First-principles data

rhombohedral Ga2PSb [R3m], (0001) plane strained biaxially by +1.2%
functional: LDA
computed energy band gap: 0.00 eV

rhombohedral F6PbPt [R-3], with the lattice vectors of PdPbF6
functional: optB88-vdW
computed energy band gap: 2.10 eV